DFT results

Formula & Theory & Remark & Computed band gap energy by the Tauc method [eV] \\
\hline
amorphous Sb27Te38Se35 & r²SCAN with HSE06's shift & a learned potential made the glass; this method failed a lab check: Tauc gap, between like materials & 0.724 \\